Calculated properties

pyrite-type CdS₂, H interstitial (Hᵢ)
functional: r2SCAN with HSE06 band edges
ε(-1/+1) − Ev: 0.52 eV
Ec − ε(-1/+1): 1.67 eV

(0001) Ti₂WO₆ surface in #162, outermost layer half a plane of W, subsurface 3 O
functional: r2SCAN
surface relaxation Δz of the outer W atoms (relative to the slab center, outward positive): -0.57 Å

BaSb2F12 in P-1, interstitial H
functional: r2SCAN+rVV10 with HSE06 band edges
luminescence band width at 300 K for capture of a hole by the defect with charge 0: 0.93 eV

C in #227, defect pair of a substitutional P atom and a substitutional Sn atom (P(C)–Sn(C))
functional: r2SCAN
binding energy of the complex (positive if bound) for P(C)⁺¹ + Sn(C)⁰ -> (P(C)-Sn(C))⁺¹: -2.62 eV

MnFeCuGe2 in Pmma, (100) surface, ending in FeGe2 over MnCu
functional: r2SCAN
work function φ: 4.65 eV

TiRu3O8 in Immm, O migration by the vacancy mechanism, path: the easiest that leads in all three directions
functional: r2SCAN on a learned potential's paths
energy barrier for 3D migration: 1.83 eV

Au₂O(SeO₃)₂ in #32, F-on-O substitution (F(O)), Wyckoff position 2a (0, 0, 0.69)
functional: r2SCAN+rVV10 with HSE06 band edges
remark: further charges may be stable
ε(0/+1) − Ev: 1.64 eV
donor ionization energy (0/+1): 1.36 eV
acceptor ionization energy (-1/0): 2.38 eV
Ec − ε(-1/0): 0.62 eV

WMoS4 in Cmm2, S vacancy, site 4e at 0 0.12 0.33
functional: r2SCAN+rVV10 with HSE06 band edges
number of unpaired electrons in the 0 charge state: 0.00
number of unpaired electrons in the -1 charge state: 1

ordered Hf₀.₅Zr₀.₅O₂ in #7, defect pair of a Mg-on-Hf substitution and an Y-on-Hf substitution (Mg(Hf)–Y(Hf)), alloy with ordered site occupancy
functional: HSE06
remark: the host may rearrange around Mg_Hf–Y_Hf(+1); Mg_Hf–Y_Hf can rearrange into a lower defect
ε(0/+1) − Ev: 0.65 eV
donor ionization energy (0/+1): 4.93 eV

Bi3SbS6 in P21/m, S vacancy, site 2e at 0.75 0.25 0.2
functional: HSE06
remark: further charges may be stable
ε(0/+2) − Ev: 1.15 eV
Ec − ε(0/+2): 0.38 eV

GaAs, Hf migration by the interstitial mechanism, zinc-blende, charge +2, unpaired electrons: 2
functional: r2SCAN
remark: The search reached its limit of time before it had tried every likely hop, so a lower path is likelier than usual; If the spin changes on the way, to 0 unpaired electrons, the barrier in r2SCAN could be as low as 0.98 eV; If the spin changes on the way, to 0 unpaired electrons, the barrier in HSE06 could be as low as 1.01 eV
migration energy Em for 3D transport: 1.65 eV

RbBr, Rb vacancy hopping, rock-salt, charge state -1
functional: CCSD(T) embedded in RPA+
1NN hop barrier (d = 4.90 Å): 0.67 eV